monoclinic Hf₂Se₃(010) slab in P2₁/m, film thickness 7.3 Å
functional: DFT-PBEsol
electron work function: 4.6 eV

PtAu4Ag in Cmc21
functional: PET-OMAD-S (machine-learned potential)
remark: without LO-TO splitting
highest phonon wavenumber at q = 0 (without LO–TO splitting): 165 cm⁻¹

tetragonal TiW₂ in I4/mmm
functional: DFT-PBEsol
density of states within about 0.2 eV of the Fermi energy: 0.944 states/eV per atom
average electron speed at the Fermi level: 4.453 10⁵ m/s

Cd4TeS2Se in Cm
functional: hybrid DFT (HSE06)
ρ_calc: 5.213 g/cm³
⟨dNN⟩: 2.607 Å
unit cell dimension a: 15.99 Å
unit-cell parameter b: 4.336 Å
cell parameter along the c axis: 7.496 Å
∠(a, c) of the conventional cell: 118.0 deg

orthorhombic LaIrIn₂(010) slab in Cmcm, film thickness 15.3 Å
functional: rev-vdW-DF2
remark: doubtful: it includes the strain energy of another functional's geometry
γ_surf: 1.0 J/m²

MnFe₃Co, (010) film, approximately 8 Å thick, indexed in the ordered unit cell, with Pt on the outermost Mn sites
functional: HISS
net magnetization: 2.6 μB/atom

orthorhombic NiAl₃(001) slab in Pnma, film thickness 7.2 Å
functional: BEEF-vdW
electron work function: 4.3 eV

monoclinic Fe₄Si₃Ge₅ in C2
functional: DFT-PBEsol
ΔHf: -0.1 eV per atom

orthorhombic Sc₆NiGa₅(010) slab in Cmmm, film thickness 20.8 Å
functional: DFT-PBEsol
γ_surf: 1.3 J/m²

orthorhombic In₂Ga₂As₃Sb in Pmm2, neutral gallium vacancy (VGa) (next to 4 As), 32-atom cell, μi = μi(pure element)
functional: rVV10
remark: doubtful: it includes the strain energy of another functional's geometry
defect formation energy: 1.8 eV

LaFAt2 in R3m, sheet, 4 layers
functional: HSE12s
remark: doubtful: the result may have an error that comes from the set-up or the analysis
electron affinity χ: 3.3 eV

hexagonal Pt₂B in P6₃/mmc, lithium dopant on a platinum site (LiPt), 1-in-16 replacement
functional: DFT-PBEsol
density of states within about 0.4 eV of the Fermi energy: 0.447 states/eV per atom

cubic perovskite TlMnCl₃
functional: N12
maximum site-projected spin moment: 4.279 μB
observed: TlMnCl3 (phase not stated): ordered moment 4.7 μB (for Mn, 77 K)

tetragonal TaWMo₂ in P4/mmm
functional: DFT (r2SCAN)
density of states within about 0.2 eV of the Fermi energy: 0.449 states/eV per atom
average electron speed at the Fermi level: 7.256 10⁵ m/s

hexagonal Nb₂ZnAl₃(101̄0) slab in P6₃/mmc, film thickness 4.4 Å
functional: r²SCAN+SOC
electron work function: 4.4 eV

monoclinic FeCoPd₂Ni₅ in Cm
functional: hybrid DFT (HSE06)
calculated bandgap: 0.0 eV

orthorhombic KZrF₅(001) slab in Immm, film thickness 13.7 Å
functional: hybrid DFT (HSE06)
⟨dNN⟩: 2.074 Å
separation of the film's two opposite outermost atomic planes: 13.05 Å
closest atom–atom distance: 1.921 Å

hexagonal Hf₄ZnAlN₂ in P6̄m2
functional: HSE12s
density of states within about 0.4 eV of the Fermi energy: 0.255 states/eV per atom

monoclinic CsBC₂F₈(010) slab in P2₁/m, film thickness 7.5 Å
functional: DFT (r2SCAN)
ionization potential: 7.9 eV

trigonal Hf₂Sn₂S₇Se in P3m1, lead dopant on a tin site (PbSn) (next to 6 S), 1-in-6 replacement
functional: r²SCAN+D3(BJ)
unit cell dimension a: 3.672 Å
cell parameter along the c axis: 23.89 Å
⟨d⟩ from the doped site to its 6 NNs: 2.654 Å
change in average atomic volume: 0.541 %

hexagonal Zr₃IrNi₂Zn₃ in P6̄2m, cobalt dopant on a nickel site (CoNi), 1-in-6 replacement
functional: hybrid DFT (HSE06)
remark: doubtful: it includes the strain energy of another functional's geometry
substitution energy E_sub: 0.8 eV

monoclinic In₃AlP₂As₂ in C2, neutral aluminum antisite on the arsenic site (AlAs), 32-atom supercell
functional: HSE03
calculated E_gap (HOMO-LUMO): 0.000 eV
maximum site-projected spin moment: 0.000 μB

Na4Ag2I5Cl in C2/m
functional: DFT-PBEsol
hole eff. mass (directional harmonic avg.): 0.653 m_e
Voigt–Reuss–Hill shear modulus: 8.40 GPa
VRH Young's modulus: 22.18 GPa
max. Γ phonon freq. (computed cell): 176.3 cm⁻¹
Poisson's ratio from the Hill-averaged bulk and shear moduli: 0.321
longitudinal sound speed in the polycrystalline material: 2.637 km s⁻¹

rhombohedral Bi₂Se₃, lutetium dopant on a bismuth site (LuBi), 1-in-14 replacement
functional: rVV10
substitution energy E_sub: -3.3 eV

tetragonal La₂VPt₃Si₄ in P4̄m2, neutral silicon antisite on the platinum site (Si_{Pt}) (5-fold site), 30-atom supercell
functional: DFT-PBEsol
density of states within about 0.4 eV of the Fermi energy: 0.509 states/eV per atom
spin polarization P close to the Fermi level: 24.97 %
total spin moment ms of the cell: 4.197 μB
maximum site-projected spin moment: 1.300 μB

tetragonal Zr₄ZnGa in I422
functional: rev-vdW-DF2
density of states within about 0.4 eV of the Fermi energy: 0.991 states/eV per atom

monoclinic Y₄CoIrPd in P2/m
functional: DFT (r2SCAN)
volume: 22 Å³/atom

KTlI2 in R-3m, (11-20) surface, 4.9 Å film
functional: DFT (r2SCAN)
ionization potential: 5.7 eV

Te₂As₂Se, scandium dopant on a tellurium site (ScTe) in a sheet, 1-in-24 replacement
functional: HISS
remark: doubtful: the cells may differ in a second way, such as a distortion that only some of them made, so their differences needn't come from the stated change
calculated width of the largest electronic gap close to EF: 1.237 eV

Fr4TlBr5 in I4, (110) surface, 16.0 Å film
functional: hybrid DFT (HSE06)
calculated bandgap: 4.5 eV

monoclinic Pt₂Te₃ in C2/m, aluminum dopant on a platinum site (AlPt) (next to 3 Pt and 3 Te), 1-in-12 replacement
functional: DFT (r2SCAN)
density of states within about 0.4 eV of the Fermi energy: 0.338 states/eV per atom

LaPdSn2 in Cmcm, (100) surface, 11.2 Å film
functional: DFT (r2SCAN)
electron work function: 3.7 eV